First-principles data

compound & symmetry & case & theory & remark & result \\
\hline
Ca$_2$Al$_2$Hf$_2$O$_9$ & Pbcn & F on the O site (F$_{\mathrm{O}}$), Wyckoff 8d, x = 0.01, y = 0.23, z = 0.93, optimal growth conditions for forming this defect & r2SCAN with HSE06 band edges & further charges may be stable & formation energy with Fermi level in mid gap -0.25 eV \\
Zn$_2$GaCr$_3$Se$_8$ & R$\bar{3}$m & - & r2SCAN + spin-orbit coupling & - & orbital moments (spins along c, Cr) -0.002 μB; orbital moments (spins along a, Cr) -0.002 μB \\
Y3Ag2Au & P-3m1 & - & r²SCAN & - & field gradient Vzz (Au) 2.34 ×10²¹ V/m²; field gradient's asymmetry (Au) 0.00; quadrupole coupling size (Au) 31.0 MHz; highest NQR line (Au) 15.5 MHz \\
Rb$_2$MoBr$_2$F$_4$ & I4/mmm & - & r2SCAN + spin-orbit coupling & - & magnetic anisotropy constant -2.01 MJ/m³; magnetic anisotropy energy -2.9 meV per magnetic atom \\
MgTi$_2$CoIr$_2$Al$_2$ & P$\bar{4}$m2 & - & r2SCAN + spin-orbit coupling & - & orbital moments (spins along c, Co) 0.035 μB; orbital moments (spins along a, Co) 0.035 μB \\
CoP$_2$O$_7$ & P$\bar{1}$ & - & HSE & - & computed least direct gap 2.59 eV \\
AgPd$_2$AuF$_8$ & P$\bar{1}$ & - & r2SCAN+rVV10 shifted to the HSE06 gap & - & direct absorption at 589 nm 38 per μm \\
LiCr3Cl8 & R-3m & - & r²SCAN & - & Curie temperature 91 K; mean field temperature 115 K; Curie Weiss temperature 115 K; magnon bandwidth 23 meV; spin wave stiffness 75 meV Å²; exchange stiffness 1.3 pJ/m \\
Zr$_2$TiNb & P4/mmm & - & r2SCAN + spin-orbit coupling & - & orbital moments (spins along c, Ti) -0.025 μB; orbital moments (spins along c, Nb) -0.033 μB; orbital moments (spins along a, Ti) -0.025 μB \\
CoNi$_5$Ir$_2$ & Pbam & - & r²SCAN & - & field gradient's asymmetry (Co) 0.08; field gradient Vzz (Ir) -1.95 ×10²¹ V/m²; field gradient's asymmetry (Ir) 0.26 \\
antimony(III) telluride & P$\bar{3}$m1 & p-type conduction & r2SCAN + spin-orbit coupling & The undoped crystal's own electrons and holes change the coefficient by 10 μV/K or more up to 10¹⁸ per cm³ at 300 K, up to 10¹⁹ at 600 K and up to 10²⁰ at 900 K, and the second set's often at heavier doping and lower temperature too. Those values hang on the gap, and on giving electrons and holes the same relaxation time. r2SCAN usually makes a gap too narrow. HSE06 gives these bands a gap of 0.16 eV & highest power factor over relaxation time (300 K) 17 ×10¹⁰ W/(m K² s); highest power factor over relaxation time (600 K) 45 ×10¹⁰ W/(m K² s); highest power factor over relaxation time (900 K) 80 ×10¹⁰ W/(m K² s) \\
FeCoPt$_6$ & P4/mmm & - & r2SCAN + spin-orbit coupling & - & orbital moments (spins along a, Fe) 0.041 μB; orbital moments (spins along a, Co) 0.034 μB; orbital moments (spins along c, Fe) 0.044 μB; orbital moments (spins along c, Co) 0.042 μB \\
orthorhombic silver thiogallate & - & Ga on the S site (Ga$_{\mathrm{S}}$), Wyckoff position 4a at (0.1, 0.14, 0.61), chemical potentials most favourable to the defect & r2SCAN with HSE06 band edges & further charges may be stable & formation energy with Fermi level at valence band top (charge +3) 0.37 eV; formation energy with Fermi level at valence band top (charge +2) 1.11 eV \\
4H-SiC & P63mc & neutral Si vacancy, site 2b at 1/3 2/3 0.25, Si-rich & r²SCAN & - & formation energy 7.6 eV \\
Sc$_7$Ir$_2$Se$_2$ & Imm2 & - & r²SCAN & - & field gradient Vzz (Ir) 34.6 ×10²¹ V/m²; field gradient's asymmetry (Ir) 0.95; quadrupole coupling size (Ir) 682 MHz; highest NQR line (Ir) 389 MHz \\
NiVBr6 & P-31m & - & r2SCAN+U+rVV10 shifted to the HSE06 gap & - & refractive index at 589 nm 1.40; direct absorption at 589 nm 36 per μm \\